First-principles data

Compound	Symmetry	Functional	Remark	Result
sodium lanthanum titanium oxide NaLaTiO4	P4/nmm, No. 129	HSE12s	-	calculated smallest direct gap 4.774 eV
intermetallic CoNi2Au6Ga6	R3, No. 146	BEEF-vdW	doubtful: it includes the strain energy of another functional's geometry	formation energy per atom -0.07 eV atom⁻¹